DFT-r2SCAN predicts that the (101) surface of BaCaPb (space group P4/nmm) (13.3 Å film) has an electron affinity of 3.73 eV.

DFT-PBEsol predicts that a neutral Cu-on-In antisite defect (Cu$_{In}$) in tetragonal Cu1 In2 Nb1 (space group P4/mmm) (periodic cell with 32 atoms) has a density of states within about 0.4 eV of the Fermi level of 0.327 states/eV per atom.

DFT-HSE06 predicts that a film with its surfaces parallel to the (001) planes of Co1 Fe1 Ni1 (~11 Å thick, indexed on the ordered crystal's axes, outermost Fe replaced by Al) has a work function of 4.01 eV.

DFT-PBEsol predicts that orthorhombic As3 Ga5 P1 Sb1 (space group Imm2) (remark: doubtful: the gap is so narrow that the bands may be inverted) has an electron effective mass of 0.03 m_e.